First-principles data

CsCu₃Se₂ [No. 12]; r2SCAN meta-GGA; density ρ 6.15 g/cm3; energy relative to the most stable decomposition products 29 meV per atom; cohesion energy 3.42 eV per atom
La₂Ir₅B₄ [No. 69]; r2SCAN meta-GGA; density ρ 13.37 g/cm3; energy relative to the most stable decomposition products -15 meV per atom; cohesion energy 7.01 eV per atom; DOS at the Fermi level 0.26 per eV per atom
Ta₂NbCl₇ [No. 139]; r2SCAN+rVV10; formation energy -1.5 eV per atom
MnFe₂S₄ [No. 5]; r2SCAN meta-GGA; net spin moment 0.0 μ_B/atom